Computed values

rev-vdW-DF2//r²SCAN+rVV10 gives an inhibitor layer of methanesulfonic acid (bound by MeSO3H → CH3SO3* + ½ H2) on TiN (100), bare (surface cell area 1.78 nm²) (remark: r2SCAN+rVV10 missed its lab check on layers' densities and losses) a maximum coverage before sites run out or added molecules gain over 2.0 eV less than the first of 5.6 molecules per nm². r2SCAN meta-GGA gives P on the Co sublattice at the Σ5 (310)[001] symmetric tilt GB of CoSi2 with the fluorite structure (0.89 nm² per solute atom) (remark: not checked against measurements; the host has moments that may be an artifact; the fracture surfaces are metastable) a Rice-Wang ΔW_sep per solute, most favorable free-surface site on either side of the fracture (< 0 embrittling) of -2.34 eV, a solute-induced change in work of separation, with the solute at its most stable site on either fracture surface of -0.42 J/m2 and a surface binding energy of the solute with respect to a substitutional site in bulk CoSi2, most stable site on either fracture surface, negative for binding of -2.93 eV.